With HSE06 hybrid DFT, we obtain for Cd2O4Si in No. 70 (remark: or more) a minimum same-k energy spacing from the lowest conduction band to the next near the conduction band minimum in HSE06 of 3 eV.
Calculations on GaGeNaO4 in No. 62 (carriers: electrons) with HSE06 hybrid DFT yield a minimum same-k energy spacing from the lowest conduction band to the next near the conduction band minimum in HSE06 of 1.63 eV and a minimum direct CB1–CB2 splitting near the CBM (HSE06, up to 5 eV) of 1.63 eV.